{"compound": "wurtzite-type Al0.67Sc0.33N(0001) capacitor with Ti-terminated TiN(111) electrodes at zero bias", "system": "8 cation planes thick, ordered alloy with zigzag chains of the rarer cation, rock-salt TiN strained to fit the film, abrupt single-domain model, polarized from bottom to top, with one N vacancy in the layer of cation plane 6 from the bottom, one per 55 Å², neutral cell, planes counted from the interface that the polarization points away from", "method": "r2SCAN+rVV10", "remark": "not checked against measurements; the electrode is strained by up to 5.6%", "shift of the local bands in cation layer 7 caused by the defect, measured from the Fermi energy [eV]": -0.50, "shift of the local bands in cation layer 8 caused by the defect, measured from the Fermi energy [eV]": -0.24}
{"compound": "a shorted capacitor of wurtzite Al0.67Sc0.33N (0001) between Pt(111) electrodes", "system": "8 cation planes thick, ordered alloy with zigzag chains of the rarer cation, fcc Pt strained to fit the film, abrupt single-domain model, polarized from bottom to top, with one added H atom in the layer of cation plane 4 from the bottom, one per 55 Å², neutral cell, planes counted from the interface that the polarization points away from", "method": "r2SCAN+rVV10", "remark": "not checked against measurements", "shift of the local bands in cation layer 7 caused by the defect, measured from the Fermi energy [eV]": -0.27, "shift of the local bands in cation layer 8 caused by the defect, measured from the Fermi energy [eV]": -0.12}